Simulation summary

When N(ads) on H-precovered Ru(0001) (fcc-site H, θ_H = 1 ML) (adsorbate loading of 0.99 per nm²) is calculated with vdW-DF2 (remark: at best metastable, as a reacted form is lower in r2SCAN+rVV10; a bond of the surface opens), the shortest interfacial N-Ru bond, adsorbate N to substrate Ru is 1.97 Å.